First-principles data

[non-SCC DFTB+LJ (tight binding)] BN in P63/mmc, +2.4% biaxial strain in the (0001) plane: conduction-band effective mass = 0.66 mₑ
[DFT-r2SCAN] ThTi2O6 in C2/c, #15, -1% strain applied along the [010] axis: conduction-band effective mass = 2.90 mₑ
[SCC-DFTB (tight binding)] BC8 C, (110)-plane biaxial strain: -2.4%: conduction-band effective mass = 0.55 mₑ; vs measured: unstrained C (diamond, Fd-3m): electron mass 0.386 m_e (single crystal, conductivity, time-resolved cyclotron resonance)
[PBEsol+D3] BaB2S4 in Cc, #9 (remark: doubtful: the k-points may have missed a band edge, or a crossing of bands): conduction-band effective mass = 1.42 mₑ
[DFT-PBEsol] CdF2 in P42/mnm, +2.4% biaxial strain in the (001) plane: conduction-band effective mass = 0.43 mₑ; vs measured: unstrained CdF2 (Fm-3m): electron mass 0.4 m_e
[DFT-PBEsol] BaSrHf2O6 in Amm2: conduction-band effective mass = 0.46 mₑ
[DFT-PBE] Cs2LaYZn2Te6 in C2/m, +2% uniaxial strain along [001]: conduction-band effective mass = 0.35 mₑ
[DFT-PBE] PbSiP2 in R3m, #160 (remark: doubtful: the gap is so narrow that the bands may be inverted): conduction-band effective mass = 0.32 mₑ